Calculated properties

Compound  Symmetry  System  Theory  Result
Ga2GeO5  Cmcm  germanium vacancy, under the most favorable growth conditions for the defect  r2SCAN with HSE06 band edges  formation energy with Fermi level at valence band top (charge +1) 4.26 eV; formation energy with Fermi level at valence band top (charge -1) 7.15 eV; formation energy with Fermi level at valence band top (charge -2) 9.93 eV; formation energy with Fermi level at valence band top (charge -3) 13.17 eV; formation energy with Fermi level at valence band top (charge -4) 16.77 eV
Pd1−xPtx (x = 0.508)  Fm-3m  randomly mixed alloy  r²SCAN  mean nearest neighbour distances (Pd–Pd) 2.77 Å; mean nearest neighbour distances (Pd–Pt) 2.78 Å; mean nearest neighbour distances (Pt–Pt) 2.77 Å
Cu2MnGeSe4(010) surface  Pmn21  top layer 2 Se, then 2 Cu  r²SCAN  moment within spheres of topmost atoms (Mn) 4.26 μB
MnV2O6(110) surface  C2/c  top layer O (out of VO), then V (out of VO) and 2 O  r2SCAN+U  calculated gap at face 1.66 eV